When NaLa₆OsI₁₂ [R3̄] is calculated with r²SCAN+rVV10, the CBM effective mass is 33.00 m0.
When Rb2EuBr4 [Pbam] is calculated with r²SCAN+rVV10, the CBM effective mass is 0.42 m0.
We ran r²SCAN+U+rVV10 on Fr$_{4}$CoO$_{4}$ [C2/m, monoclinic] and found that its CBM effective mass is 45.00 m0.
When K2Y2TeS6 [C2/m] is calculated with r²SCAN+rVV10, the CBM effective mass is 1.90 m0.
When CsRbSnCl$_{4}$ [I4mm, tetragonal] is calculated with r²SCAN+rVV10, the CBM effective mass is 0.37 m0.
We ran DFT-r2SCAN on Ca$_{6}$Au$_{2}$N$_{3}$Cl [P$\bar{3}$m1, trigonal] and found that its CBM effective mass is 0.24 m0.
When K2CeMgS4 [P2/m] is calculated with r²SCAN+rVV10, the CBM effective mass is 36.00 m0.
We ran DFT-r2SCAN on Cs$_{2}$KLaF$_{6}$ [P2$_{1}$/c, monoclinic] and found that its CBM effective mass is 0.51 m0.
When Y$_{2}$Sc$_{4}$C$_{3}$S$_{3}$ [C2/c, monoclinic] is calculated with DFT-r2SCAN, the CBM effective mass is 0.32 m0.
We ran DFT-r2SCAN on Ca4SiP4 [P-43n] and found that its CBM effective mass is 0.93 m0.
When BaAgAlF6 [P312] is calculated with DFT-r2SCAN, the CBM effective mass is 0.63 m0.
When Al$_{2}$GeCl$_{8}$ [C2/m, monoclinic] is calculated with r²SCAN+rVV10, the CBM effective mass is 1.50 m0.